With HSE06+D3, we obtain for F2OSe in #11 (3 GPa) a calculated direct band gap of 5.589 eV. With hybrid DFT (HSE06), we obtain for Co2HfSi2 in I4/mmm (-2% biaxial strain in the (110) plane) a lowest zone-center optical phonon frequency (negative if imaginary) of 141.6 1/cm. Calculations on MnOZr3 in #221 with DFT-PBEsol yield a DOS within ~0.2 eV of EF of 0.856 states/eV per atom, a spin polarization near EF of -18.11 % and a highest spin moment of any atom of 3.219 Bohr magnetons. Calculations on HfSeH2 in Pmn21 (-2% uniaxial strain along [100]) with DFT (r2SCAN) yield a lattice parameter a of 3.416 Å, a b-axis lattice constant of 5.005 Å, a c-axis length of 5.526 Å, a volumetric mass density of 9.120 g/cm^3, an average nearest-neighbor distance ⟨dNN⟩ of 2.122 Å and a shortest H nearest-neighbour distance of 1.980 Å. With WC, we obtain for MgZnGeO4 in Imma an electron effective mass m* of 0.26 m₀. With DFT-PBEsol, we obtain for Ga3SiCN3 in Pm a V/N of 11.0 A^3/atom. Calculations on Al2NP in #115 with DFT-PBEsol (remark: without LO-TO splitting) yield a maximum zone-center phonon frequency (no LO-TO splitting) of 621 1/cm. With HISS, we obtain for AlInScY in #216 a lowest zone-center optical phonon frequency (negative if imaginary) of 155.8 1/cm. With DFT (LDA), we obtain for CdPb4STe4 in #166 ([1-100] axis strained uniaxially by +2%) a V/N of 29.5 A^3/atom. With DFT (r2SCAN), we obtain for CdO4Zn3 in #166 an electron effective mass m* of 0.19 m₀. With LAK, we obtain for Ag2RuBr6 in Fm-3m (remark: not the ground state) a net magnetic moment μ of 0.22 μB/atom. Calculations on half-Heusler PdSbSc with DFT-PBEsol (remark: without LO-TO splitting) yield a maximum zone-center phonon frequency (no LO-TO splitting) of 218 1/cm. With r2SCAN+D3(BJ), we obtain for Pt2S4SeTaTe in #8 an average bond length from S to its 3 closest atoms of 2.450 Å. Calculations on MnPt3Ga2 in P-3m1 with WC (remark: not the ground state) yield a net magnetic moment μ of 0.67 μB/atom. Calculations on TaVZr2 in #166 with SevenNet-l3i5 (machine-learned potential) (remark: not the ground state) yield a Debye temperature from elastic constants of 189.7 K. Calculations on InPdTa in #63 with DFT (r2SCAN) yield a DOS within ~0.2 eV of EF of 0.377 states/eV per atom, a directionally averaged bare plasma frequency of 3.552 eV and an orientationally averaged ρλ figure of merit of 19.68 10⁻¹⁶ Ω m².